DFT results

PET-OMat-S (machine-learned potential) gives FePtNi [P3m1] a bulk modulus K of 194 GPa.
r2SCAN predicts that Sr3NbO4 [Pm-3m] has a calculated E_gap of 0.00 eV.
PBEsol predicts that a neutral Ni vacancy (next to 2 Bi, 3 In, 5 Ni and 1 Sb) in Ni6In2BiSb [P2] (30-atom cell) has an electronic density of states near the Fermi level (within about 0.4 eV) of 0.613 states/eV per atom.
PBEsol predicts that a (112̄0) slab of BAlP₂ [R3m] (8.8 Å thick) has an E_vac − E_CBM of 4.71 eV.